r²SCAN+rVV10 predicts that P42/nmc HfO2(001) on R-3m NaLuS2(10-14) has a work of separation W_sep of 0.673 J/m^2, a shortest interatomic distance across the interface of 2.23 Å and an interfacial dipole of 0.406 eV.

r²SCAN+rVV10 predicts that Ag(111) on top of LaBO3(100), coincidence cell 2 (remark: this method failed a lab check: work of separation) has a work of separation W_sep of 0.742 J/m^2.

r²SCAN+rVV10 predicts that F-43m InP(110) on F-43m CdTe(110) has a work of separation W_sep of 0.495 J/m^2, a shortest interatomic distance across the interface of 2.49 Å and an interfacial dipole of 0.156 eV.

r²SCAN+rVV10 gives LaCrO3(100) on top of SrTiO3(110) a work of separation W_sep of 3.32 J/m^2, a shortest interatomic distance across the interface of 1.92 Å and an interfacial dipole of -0.194 eV.

r²SCAN+rVV10 gives Ti2AlC(0001) on top of WC(10-11), coincidence cell 2 a work of separation W_sep of 4.85 J/m^2, a shortest interatomic distance across the interface of 2.30 Å and a ΔΦ (Ti2AlC relative to WC) of 0.499 eV.

r²SCAN+rVV10 gives Pnma Cd2GeAs4(001) on F-43m BN(110) a work of separation W_sep of 0.428 J/m^2, a shortest interatomic distance across the interface of 2.32 Å and an interfacial dipole of -1.09 eV.

r²SCAN+rVV10 predicts that P63/mmc Ho(10-10) on Fm-3m Ir2P(100) has a work of separation W_sep of 5.05 J/m^2, a shortest interatomic distance across the interface of 2.59 Å and a ΔΦ (Ho relative to Ir2P) of -1.64 eV.

r²SCAN+rVV10 predicts that RbTmO2(10-11) on top of Si3Ge(210) [diamond structure (310)] has a work of separation W_sep of 1.47 J/m^2, a shortest interatomic distance across the interface of 1.67 Å and an interfacial dipole of -4.95 eV.